Within transition-state theory on rev-vdW-DF2//r²SCAN+rVV10 (no better than guessing on published processes), the initial uptake of methoxo(methyl)bis(methylcyclopentadienyl)hafnium with no inhibitor on Cu$_{2}$O(100) model of Cu native oxide with 5.6 bridging OH nm⁻² compared with amorphous SiO$_{2}$ with 4.1 OH nm⁻² (precursor supplied at 10 Pa) (remark: this method missed its lab check on sticking probabilities; first steps on ideal surfaces, not a film's selectivity; one patch of a glass that a learned potential made; the reference surface relaxed to a lower form; the slab has a lower form; this approach missed its lab check on selectivity) is found to have a decimal log of the ratio of uptake rates on oxidized Cu and on SiO$_{2}$ at 150 °C of -5.5, a decimal log of the ratio of uptake rates on oxidized Cu and on SiO$_{2}$ at 250 °C of -5.2 and a decimal log of the ratio of uptake rates on oxidized Cu and on SiO$_{2}$ at 350 °C of -4.5.